First-principles data

When Co4PtAl5 (P4/mmm) (+2.25% shear strain between [110] and [001]) is calculated with HSE12s+SOC, the electronic DOS in a window of about ±0.2 eV centered on the Fermi energy is 0.131 states/eV per atom, the E(ε) − E(0) is 1.999 meV atom⁻¹ and the shear stress component is 2.872 GPa.
We ran HSEsol on Ta3Rh (Fm-3m) and found that its electronic DOS in a window of about ±0.2 eV centered on the Fermi energy is 0.325 states/eV per atom and its average Fermi velocity is 4.300 10⁵ m/s.
When Fe₃Ni₄Ge (P4/mmm, tetragonal) (at 8 GPa) is calculated with TASK, the electronic DOS in a window of about ±0.2 eV centered on the Fermi energy is 0.652 states/eV per atom, the spin polarisation in the vicinity of the Fermi level is -56.56 % and the maximum local spin moment is 3.062 Bohr magnetons.
When tin ditelluride (R-3m, rhombohedral) is calculated with r2SCAN+rVV10, the electronic DOS in a window of about ±0.2 eV centered on the Fermi energy is 0.543 states/eV per atom and the average Fermi velocity is 5.068 10⁵ m/s.